First-principles data

RuLiZn$_2$ [P4/mmm]
functional: MACE-MPA-0 (machine-learned potential)
elastic constant C$_{44}$: 90.53 GPa
isotropic Poisson ratio (VRH): 0.309
polycrystalline longitudinal sound velocity: 4.952 km s⁻¹
transverse elastic wave velocity in the polycrystal: 2.605 km s⁻¹
θ$_D$^el: 362.6 K

MgLaSn [I4/mmm]
functional: HSE06
remark: doubtful: it includes the strain energy of another functional's geometry
formation energy from the elements: -0.73 eV/atom

Sc$_2$MnAuC [P4/mmm]
functional: PBEsol
remark: not the ground state; doubtful: the cells may be in different spin or electronic states, so their differences needn't come from the stated change; without LO-TO splitting
highest-frequency Γ mode without LO–TO splitting: 769 1/cm

Zn$_2$Al$_2$S$_2$Se$_3$ [P$\bar{3}$m1]
functional: LDA
polycrystalline shear modulus in the Voigt-Reuss-Hill approximation: 23.52 GPa
E$_{Hill}$: 59.99 GPa
elastic constant C$_{11}$: 117.1 GPa
elastic constant C$_{12}$: 41.99 GPa
elastic constant C$_{13}$: 15.58 GPa

CsRbLi3I5 [Cm]
functional: HSE06
remark: without LO-TO splitting
highest-frequency Γ mode without LO–TO splitting: 301 1/cm

Sc$_5$Au [C2/m]
functional: PET-MAD-S 1.6 (machine-learned potential)
polycrystalline shear modulus in the Voigt-Reuss-Hill approximation: 34.00 GPa
E$_{Hill}$: 86.29 GPa
isotropic Poisson ratio (VRH): 0.269
polycrystalline longitudinal sound velocity: 4.630 km s⁻¹
transverse elastic wave velocity in the polycrystal: 2.602 km s⁻¹
θ$_D$^el: 302.1 K

Ca$_2$NiPtGa [Imm2], external pressure of 4.5 GPa
functional: PBEsol
DOS within ~0.2 eV of E$_F$: 0.507 states/eV per atom

cubic calcium metasilicate perovskite [Pm$\bar{3}$m], under biaxial strain of +1.5% in the (110) plane
functional: B1WC
computed VBM–CBM gap: 5.37 eV

TaSi2C3 [P63mc]
functional: r2SCAN
density ρ: 6.504 g/cm^3
average nearest-neighbour interatomic distance: 1.931 Å
lattice parameter along the a axis: 3.160 Å
c-axis length: 16.13 Å
⟨d$_{NN}$⟩ (Ta site, 4-fold coordination): 2.070 Å

SrAl2Te4 [I422]
functional: r2SCAN
computed minimum direct energy gap: 1.985 eV

HfNb$_4$ [C2/m]
functional: WC
DOS within ~0.2 eV of E$_F$: 1.471 states/eV per atom

YAgSSe [P2$_1$]
functional: rMS-RPBEl
average volume per atom: 23.6 Å³/atom

Ti$_2$Pt$_2$Ni$_2$InAl [P$\bar{4}$m2], uniaxial [001] strain of -1%
functional: r2SCAN
average volume per atom: 14.6 Å³/atom

titanium monotelluride (TiTe) [I4$_1$md], in the HfTe lattice
functional: r2SCAN
lowest zone-center optical phonon frequency (negative if imaginary): 96.03 1/cm

AuAlSe$_2$ [R$\bar{3}$m]
functional: PBEsol
average volume per atom: 22.6 Å³/atom

dinickel boride (Ni$_2$B) [I4/mcm], uniaxial [001] strain of +2.4%
functional: PBEsol
remark: without LO-TO splitting
highest-frequency Γ mode without LO–TO splitting: 498 1/cm